{"compound": "SrAg2S2 (strontium silver sulfide)", "space_group": "P-3m1, No. 164", "method": "r2SCAN meta-GGA", "shear modulus of elasticity [GPa]": 25.4, "Young's modulus E [GPa]": 66.9, "Poisson ratio": 0.32, "mass density [g/cm³]": 5.47, "bulk modulus B [GPa]": 60.6, "universal anisotropy index A^U": 0.21}
{"compound": "Ca4Pd3Ge (calcium palladium germanide)", "space_group": "Pmm2, No. 25", "method": "r2SCAN meta-GGA", "free-carrier plasma energy without interband screening [eV]": 3.24, "minimum Drude plasma frequency over polarization directions [eV]": 1.60, "lowest volume plasmon energy Ep [eV]": 10.49, "localised surface plasmon Q factor (−ε1/ε2) for 633 nm light": 0.15, "fraction of incident sunlight absorbed by an opaque specimen [%]": 46, "luminous transmittance T_lum for a 10 nm thin film [%]": 35}
{"compound": "NaSn2F5 (sodium tin fluoride)", "space_group": "P4_2/nbc, No. 133", "method": "r2SCAN meta-GGA", "minimum Sn–F interatomic distance [Å]": 2.06, "minimum Na–F interatomic distance [Å]": 2.22}
{"compound": "Rb2KNi2F7", "space_group": "I4/mmm", "method": "r2SCAN+U", "average electron effective mass [m_e]": 4.50}
{"compound": "CsGaO2", "space_group": "Cmce", "method": "r2SCAN meta-GGA", "me*[100] [m_e]": 0.36, "b-axis electron effective mass [m_e]": 0.39, "c-axis electron effective mass [m_e]": 0.41}
{"compound": "Al2B2F2O6Sn", "space_group": "I4_1/amd, No. 141", "method": "r2SCAN meta-GGA", "bandgap pressure coefficient αP [meV/GPa]": -78.0, "computed band-gap deformation potential dE_g/d ln V [eV]": 5.32, "computed dE_g^dir/d ln V [eV]": 5.10, "bulk modulus B [GPa]": 68.2}
{"compound": "intermetallic Mn3Pt4Zn", "space_group": "Pmmm, No. 47", "method": "r2SCAN meta-GGA", "mean atoms-in-molecules (AIM) basin volume for Mn [Å³]": 10.1, "mean atoms-in-molecules (AIM) basin volume for Pt [Å³]": 19.0, "mean atoms-in-molecules (AIM) basin volume for Zn [Å³]": 10.7}
{"compound": "Yb3Ga5O12", "space_group": "Ia-3d", "method": "r2SCAN meta-GGA", "size of the spin moment per ytterbium atom with spin-orbit interaction included [μB]": 0.85}
{"compound": "La3RhO6", "space_group": "R-3", "method": "r2SCAN meta-GGA", "2p-projected electron count per O site in the occupied bands": 4.8, "occupied O 2p band centre relative to the VBM [eV]": -3.19}
{"compound": "intermetallic Y6Mn2In", "space_group": "Immm, No. 71", "method": "r2SCAN meta-GGA", "5p-projected electron count per In site in the occupied bands": 2.7, "centre of gravity of the occupied In 5p states with respect to the Fermi energy [eV]": -1.63}
{"compound": "intermetallic BaNiAuSn2", "space_group": "P4/nmm, No. 129", "method": "r2SCAN meta-GGA", "wavelength of the dip in R(λ) [nm]": 420, "reflectance at the dip minimum [%]": 35}
{"compound": "intermetallic CaPdIn2", "space_group": "Cmcm, No. 63", "method": "r2SCAN meta-GGA", "reflectivity (450 nm) [%]": 53, "reflectivity (550 nm) [%]": 51, "reflectivity (633 nm) [%]": 54, "reflectivity (650 nm) [%]": 55}